- gas-phase dissociative electron attachment e⁻ + Co(acac)(C4H6) → Co(C4H6)⁻ + acac, acac: acetylacetonato, ligand: butadiene: PBE0-D3(BJ)//ωB97X-D3(BJ) (remark: not checked against measurements; a ground state's spin is unsure) thermochemical reaction threshold ΔE(0 K) 3.81 eV
- surface reaction Ir(CH$_3$C(O)CHC(CH$_2$)O)_ads → Ir_ads + CH$_3$C(O)CHC(CH$_2$)O_ads on Ir(100): rev-vdW-DF2 (remark: the barrier may be too low, as DFT didn't follow the whole path) d(Ir–O) at the transition state for the bond being cleaved 3.24 Å, ν$_{imag}$ of the transition state (magnitude, slab frozen) 48 cm⁻¹, q$_{ads}$(TS), net Bader charge -0.72 e, change in forward activation energy on including zero-point energy -0.02 eV